Q: What does DFT (PBEsol) give for the (110) surface of Mn-Fe-Pt-Ni compound MnFePtNi₃ (space group P4mm) (7.4 Å film)?
A: The electron work function is 4.83 eV.

Task: estimate the DD-RSH-CAM result for a neutral Zn vacancy (3-fold site) in LaZn3N3 (space group P63/mmc) (42-atom cell).
Answer: calculated energy separation between the highest filled and lowest empty states 0.642 eV, net magnetic moment of the simulation cell (spin only) 1.999 μ_B and max. atomic spin moment ms 0.502 μ_B

Q: What does HLE17 give for the point defect Agᵢ× in sodium silver carbide NaAgC₂ (space group P4/mmm) (32-atom cell) (remark: doubtful)?
A: The net magnetic moment of the simulation cell (spin only) is 0.331 μ_B and the max. atomic spin moment ms is 0.053 μ_B.

Task: estimate the DFT (r2SCAN) result for the (100) surface of SrNi2Si2N (space group I4/mmm) (3.8 Å film).
Answer: average nearest-neighbor distance ⟨dNN⟩ 2.022 Å, slab thickness d between the centres of the outermost atoms 2.189 Å and shortest interatomic contact 1.715 Å